Simulation summary

Compound; Space group; Case; Method; Result
Li3Pd2H3; P6_3/mmc, no. 194; -; r2SCAN; formation energy per atom -0.3 eV/atom
Mg2RuSi2; C2/m, no. 12; (20-1) face; r2SCAN; electron work function 3.5 eV